Calculated properties

crystal  space group  system  functional  remark  E_vac − E_VBM [eV]  experimental value
aluminium oxide  R3m  (112̄0) surface plane, 7.5 Å thin film  r2SCAN  -  6.95  -
α-cadmium(II) sulfate  -  (100) surface plane, 6.6 Å thin film  PBEsol  -  7.48  -
Ga₃PAs₂  Pmn2₁  (100) surface plane, 7.9 Å thin film  WC  -  5.11  -
TaNO  C2/m  (110) surface, 3.7 Å film  LDA  -  6.50  -
AlB4As5  R3m  (11-20) surface, 3.5 Å film  PBEsol  -  5.50  -
titanous chloride  -  Sn dopant on a Ti site in a sheet, 25% Sn doping  PBE  -  5.33  -
GST-124  R3m  atomically thin sheet, layer count 2  r2SCAN  doubtful  5.18  -
6H-ZnS  P63mc  (10-10) surface, 11.1 Å film  HSE06@PBE  -  5.90  ZnS (phase not stated): ionisation energy 7.5 eV (photothreshold)
rock-salt rubidium chloride  Fm3̄m  (001) surface plane, 9.8 Å thin film  PBE+D3(BJ)  -  6.02  -
Sb2Te3  -  sheet  LDA  -  5.10  -
monoclinic ZrO2  P21/c  (001) surface, 7.8 Å film  PBE  -  7.09  -
rock-salt LiCl  Fm-3m  (001) surface, 15.4 Å film  PBE  -  7.09  -